First-principles data

PBE0-D3(BJ) gives the gas-phase reaction MoF4 + NH3 → MoF3(NH2) + HF (remark: not checked against measurements) a reaction entropy at 298 K and 1 bar of 8 J/(mol K).